Calculated properties

HSE06 on r2SCAN geometries gives an O atom (neighbours Ga at 1.81 Å (which has 4 O), Zn at 1.98 Å (4 O), In at 2.10 Å (5 O); 3.25 Å from the defect) at an O vacancy (charge +1; the missing O was bonded to 2 In and 1 Ga; nearest metals Ga at 1.7 Å, In at 1.9 Å, In at 2.4 Å, Zn at 3.2 Å and Zn at 3.3 Å) in a-InGaZnO$_4$ obtained at a quenching rate of 3 K ps⁻¹ (remark: a learned potential made the glass; this form is never the stable one in HSE06) a s-like net spin within the atom's PAW radius of 0.005 electrons and an on-site p spin magnetisation within the PAW radius of 0.059 electrons.
PBEsol ΔSCF on r2SCAN+rVV10 geometries gives a surface O atom (bonded to H and Si, and to Ta of the adsorbate; donating an H bond to O; level with the adsorbate-free surface's top heavy atom) beside intact adsorbed TaF5 on hydroxylated α-cristobalite SiO$_2$(101) (single silanols, 4.9 OH/nm²) (coverage 0.61 × 10¹⁴ cm⁻²) (remark: its lab check passed, but had no case like this) an E$_B$(O 1s) (adsorbate-free surface E$_{vac}$ = 0, calibrated to one experimental line) of 539.65 eV and a binding energy offset of the oxygen 1s photoemission peak from the substrate's own peak of 1.71 eV.